Computed values

Crystal, System, Functional, Remark, Isotropic ⁶⁹Ga hyperfine coupling [MHz], Principal ⁶⁹Ga hyperfine value (smallest in size) [MHz], Principal ⁶⁹Ga hyperfine value (middle in size) [MHz], Principal ⁶⁹Ga hyperfine value (largest in size) [MHz]
amorphous InGaZnO4 of low density (4.75 g/cm³), "Ga atom (neighbours O at 1.82, 1.82 and 1.88 Å; nearest metal In at 3.14 Å; 1.74 Å from the defect) with the most spin in its sphere at an O vacancy (charge +1; the missing O was bonded to 2 In and 1 Ga; nearest metals Ga at 1.7 Å, In at 2.3 Å, In at 2.3 Å, Ga at 3.3 Å and Zn at 3.3 Å)", HSE06 on r2SCAN geometries, not checked against measurements; a learned potential made the glass; this method's Ga and In couplings were 30 to 70% too small in two measured radicals; the isotropic part lacks core polarization; this form is never the stable one in HSE06, 2036, 1978, 1980, 2150
amorphous ternary oxide containing indium and gallium in a mole ratio of 1 to 5, "Ga atom (neighbours O at 1.81, 1.86 and 1.87 Å; nearest metal Ga at 2.69 Å; 1.21 Å from the defect) at an O vacancy (charge +1; the missing O was bonded to 3 Ga; nearest metals Ga at 1.2 Å, Ga at 1.8 Å, Ga at 3.3 Å, Ga at 3.6 Å and Ga at 3.6 Å)", HSE06 on r2SCAN geometries, not checked against measurements; a learned potential made the glass; this method's Ga and In couplings were 30 to 70% too small in two measured radicals; the isotropic part lacks core polarization; this form is never the stable one in HSE06, 1188, 1141, 1146, 1277
amorphous ternary oxide containing gallium and zinc in a mole ratio of 5 to 1, "Ga atom (neighbours O at 1.81, 1.82, 1.82 and 1.93 Å; nearest metal Ga at 2.87 Å; 3.09 Å from the defect) at an O vacancy holding one H (charge 0; as H on metal; the missing O was bonded to 2 Ga and 1 Zn; nearest metals Ga at 1.8 Å, Ga at 2.0 Å, Zn at 2.4 Å, Ga at 3.1 Å and Ga at 3.1 Å)", LAK on r2SCAN geometries, not checked against measurements; a learned potential made the glass; the isotropic part lacks core polarization; this form is never the stable one in HSE06, -35.8, -34.7, -35.6, -37.1
Ga2O3 in the amorphous state, "Ga atom (neighbours O at 1.90, 2.01, 2.01, 2.05 and 2.18 Å; H at 1.73 Å; nearest metal Ga at 2.96 Å; 1.73 Å from the defect) at an O vacancy holding one H (charge 0; as H on metal; the missing O was bonded to 3 Ga; nearest metals Ga at 2.2 Å, Ga at 2.4 Å, Ga at 2.6 Å, Ga at 3.1 Å and Ga at 3.3 Å)", DFT (r2SCAN), not checked against measurements; a learned potential made the glass; this method's Ga and In couplings were 30 to 70% too small in two measured radicals; the isotropic part lacks core polarization; this form is never the stable one in HSE06, 45.5, 43.1, 43.4, 49.9